{"compound": "Si vacancy near the nitrided SiO2/4H-SiC interfaces on both polar faces", "system": "5.8 Å into the 4H-SiC from interface 1, the Si face, (0001), of 4H-SiC against nitrided SiO2, at a site bonded to 4 C, Fermi level at the VBM of 4H-SiC, against Si", "method": "HSE06 hybrid DFT", "remark": "one site in one model; not checked against measurements", "defect formation energy E_f for q = -1 [eV]": 8.79, "defect formation energy E_f for q = -2 [eV]": 11.09, "defect formation energy E_f for q = -3 [eV]": 14.55}
{"compound": "cubic AlRu", "space_group": "Pm-3m, #221", "system": "neutral vacancy on the Ru sublattice, element-rich limits at μ_i = μ_i(pure element) or where a vacancy formation energy reaches zero, other compounds neglected", "method": "r2SCAN meta-GGA", "remark": "not checked against measurements", "formation energy in the Ru-rich limit [eV]": 1.78, "formation energy in the Al-rich limit [eV]": 0.35}
{"compound": "O_i in a-In-Ga-Zn-O (In:Ga:Zn = 2:1:3)", "system": "at a site where it rests at charge 0 as a peroxide ion, with O bonded to Zn at 2.01 Å, Ga at 2.13 Å, Zn at 2.39 Å, and O bonded to Zn at 1.98 Å, Zn at 2.09 Å, In at 2.50 Å, Fermi level at the conduction band minimum, against ½O2", "method": "HSE06 hybrid DFT", "remark": "a learned potential made the glass; not checked against measurements, and a related check on crystals missed; a single hole may be bound too weakly; one site in one model", "E^f (q = -1) [eV]": 0.52}
{"compound": "CH2 adsorbed on Br-precovered Mo(110) with 6.2 Br atoms per nm²", "system": "slab area 1.12 × 10⁻¹⁴ cm² per cell", "method": "rev-vdW-DF2", "remark": "this method missed its lab check on clean surfaces", "ΔE_f [CH4(g)/H2(g) reference] [eV]": 0.37, "change in adsorption energy relative to the clean surface (positive = weaker binding) [eV]": 0.13}
{"compound": "CCHCHC surface species on a Ni2Al3(10-11) slab with aluminum termination", "method": "rev-vdW-DF2", "remark": "this method missed its lab check", "ΔE_f [CH4(g)/H2(g) reference] [eV]": 4.56}
{"compound": "atomic hydrogen adsorbed on ruthenium (0001) with hydrogen preadsorbed at 11.8 atoms/nm²", "system": "slab area 1.02 × 10⁻¹⁴ cm² per cell", "method": "r2SCAN+rVV10//rev-vdW-DF2", "remark": "the same calculation in rev-vdW-DF2 missed its lab check on clean surfaces", "formation energy referenced to gas-phase H2 [eV]": -0.62, "change in adsorption energy relative to the clean surface (positive = weaker binding) [eV]": 0.11}
{"compound": "a Si vacancy near the interface of SiO2 on Si(111)", "system": "1.5 Å into the Si from interface 2, at a site bonded to 4 Si, Fermi level at the VBM of Si, against Si", "method": "HISS", "remark": "one site in one model; a nearby site is lower; a lower state of another sort isn't counted; not checked against measurements", "defect formation energy E_f for q = -2 [eV]": 7.29}
{"compound": "interstitial C defect in the near-interface region of an Al2O3/4H-SiC(0001) stack", "system": "1.7 Å into the amorphous Al2O3 from interface 2, the C face, (000-1), of 4H-SiC against Al2O3, bonded to 1 Al + 2 O at charge 0, bonded to 2 Al + 1 O at charge -4, Fermi level at the VBM of 4H-SiC, against graphite", "method": "HSE06 hybrid DFT", "remark": "one site in one model; includes a wider rearrangement of the stack; not converged with the cell's size; not checked against measurements", "defect formation energy E_f for q = 0 [eV]": 2.32}
{"compound": "CH2C(C)CH2 adsorbate on Al/Cu-terminated η2-CuAl(001) slab (axes b < c < a)", "method": "RPBE//rev-vdW-DF2", "remark": "the same calculation in rev-vdW-DF2 missed its lab check", "ΔE_f [CH4(g)/H2(g) reference] [eV]": 5.50}
{"compound": "SiHI2 adsorbed on Ni/Si-terminated NiSi(111) precovered with 1.9 dmap per nm²", "system": "1.54 nm² cell, dmap: 1-dimethylamino-2-propoxide", "method": "RPBE//rev-vdW-DF2", "remark": "the same calculation in rev-vdW-DF2 missed its lab check on clean surfaces; the layer has a lower arrangement that the search missed", "ΔE_form with HI, SiH4 and H2 gases as the energy reference [eV]": -0.87}
{"compound": "N on O's site in amorphous Ga-Zn oxide (Ga:Zn = 1:1)", "system": "at an O site originally bonded to Ga at 1.85 Å, Ga at 1.89 Å, Zn at 1.97 Å, Fermi level at the conduction band minimum, against ½N2 and ½O2", "method": "HSE06 hybrid DFT", "remark": "a learned potential made the glass; not checked against measurements, and a related check on crystals missed; one site in one model", "E^f (q = +1) [eV]": 6.35}
{"compound": "a-InGaZnO4 with interstitial Cl", "system": "at a site where it rests at charge -1 as a chloride ion, with Cl bonded to Zn at 2.39 Å, Ga at 2.57 Å, In at 2.57 Å, Fermi level at the conduction band minimum, against ½Cl2", "method": "HSE06 hybrid DFT", "remark": "a learned potential made the glass; not checked against measurements; one site in one model", "E^f (q = -1) [eV]": 0.24}
{"compound": "O vacancy near the interface of monoclinic ZrO2(001) on amorphous SiO2", "system": "0.8 Å into the monoclinic ZrO2 from interface 2, at a site bonded to 2 Zr, Fermi level at the VBM of monoclinic ZrO2, against O2 molecules", "method": "HSE06 hybrid DFT", "remark": "one site in one model; a lower electronic state wasn't relaxed; not checked against measurements", "defect formation energy E_f for q = -2 [eV]": 17.06}
{"compound": "Rh(C2H4)2Cp adsorbed on Rh(100)", "method": "optB88-vdW//rev-vdW-DF2", "remark": "the same calculation in rev-vdW-DF2 missed its lab check; an adsorbate's ring lies on the surface, and has nearly left its metal; some starts fell apart, so it may be short-lived", "formation energy (against Rh(C2H4)2Cp(g)) [eV]": -3.25, "reaction energy of formation from solid rhodium, gaseous CH4 and gaseous H2 [eV]": 7.11}
{"compound": "SiH2OCH3 adsorbed on Si-terminated HfSi(210) (axes b < c < a)", "method": "optB88-vdW//rev-vdW-DF2", "remark": "the same calculation in rev-vdW-DF2 missed its lab check", "formation energy ΔE_f with respect to gaseous CH4, H2O, SiH4 and H2 [eV]": -1.05}
{"compound": "H adatom on Al/Co-terminated CoAl(110) with 6.6 CO per nm² preadsorbed", "system": "slab area 0.91 × 10⁻¹⁴ cm² per cell", "method": "optB88-vdW//rev-vdW-DF2", "remark": "the same calculation in rev-vdW-DF2 missed its lab check on clean surfaces", "formation energy referenced to gas-phase H2 [eV]": -0.33, "change in adsorption energy relative to the clean surface (positive = weaker binding) [eV]": 0.35}
{"compound": "near-interface O interstitial in HfSiO4/Si(001)", "system": "0.8 Å into the Si from interface 2, the lower (001) face of Si against HfSiO4, bonded to 2 Si at charge 0, bonded to 1 Hf + 1 Si at charge -2, Fermi level at the VBM of Si, against O2 molecules", "method": "r2SCAN meta-GGA", "remark": "one site in one model; includes a wider rearrangement of the stack; the defect moves or rebonds away from this site; its depth differs with its charge; not checked against measurements", "defect formation energy E_f for q = -2 [eV]": -1.85}
{"compound": "CHCHCHC on the (100) surface of iridium", "method": "optB88-vdW//rev-vdW-DF2", "remark": "the same calculation in rev-vdW-DF2 missed its lab check", "ΔE_f [CH4(g)/H2(g) reference] [eV]": 3.33}
{"compound": "Al(CH3)3I at Al-terminated ZrAl3(110) (D0₂₃ phase)", "method": "rev-vdW-DF2", "remark": "this method missed its lab check; an adsorbate has partly split", "formation energy relative to Al(s), CH4(g), HI(g) and H2(g) [eV]": -0.51}
{"compound": "a Ge vacancy near the interface of SiO2 on Si0.75Ge0.25(110) strained to Si", "system": "4.6 Å into the Si0.75Ge0.25 from interface 2, at a site bonded to 4 Si, Fermi level at the VBM of Si0.75Ge0.25, against Ge", "method": "HSE06 hybrid DFT", "remark": "one site in one model; the defect moves or rebonds away from this site; not checked against measurements", "defect formation energy E_f for q = +1 [eV]": 3.18}
{"compound": "cyclo[CCHCH2CHCHCHCHCH] adsorbed on Al/Cu-terminated θ-CuAl2(101)", "method": "r2SCAN+rVV10//rev-vdW-DF2", "remark": "the same calculation in rev-vdW-DF2 missed its lab check", "ΔE_f [CH4(g)/H2(g) reference] [eV]": 9.87}
{"compound": "atomic H adsorbed on Si-terminated MnP-type RhSi(011) (axes b < a < c) precovered with 4.4 CH2CHCH2 per nm²", "system": "slab area 1.58 × 10⁻¹⁴ cm² per cell", "method": "optB88-vdW//rev-vdW-DF2", "remark": "the same calculation in rev-vdW-DF2 missed its lab check on clean surfaces", "formation energy referenced to gas-phase H2 [eV]": -0.35, "change in adsorption energy relative to the clean surface (positive = weaker binding) [eV]": -0.03}
{"compound": "interstitial O in amorphous In-Ga-O with an In/Ga atomic ratio of 3/1", "system": "site hosting a peroxo group at defect charge 0, one O neighboring Ga at 2.04 Å and In at 2.14 Å, its partner three In at 2.16, 2.32 and 2.40 Å, Fermi level at the bottom of the conduction band, with respect to 1/2 O2", "method": "r2SCAN meta-GGA", "remark": "a learned potential made the glass; not checked against measurements, and a related check on crystals missed; one site in one model; includes a lasting rearrangement of the glass", "E^f (q = -2) [eV]": -0.09}
{"compound": "substitutional N on the O site near the interface of Al2O3 on Al0.25Ga0.75N(0001)", "system": "2.8 Å into the amorphous Al2O3 from interface 1, the Ga face, (0001), of Al0.25Ga0.75N against Al2O3, at a site bonded to 4 Al, Fermi level at the VBM of Al0.25Ga0.75N, against N2 molecules and O2 molecules", "method": "HSE06 hybrid DFT", "remark": "one site in one model; not checked against measurements", "defect formation energy E_f for q = +3 [eV]": 2.00, "defect formation energy E_f for q = +2 [eV]": 2.64, "defect formation energy E_f for q = 0 [eV]": 5.67, "defect formation energy E_f for q = -1 [eV]": 6.55}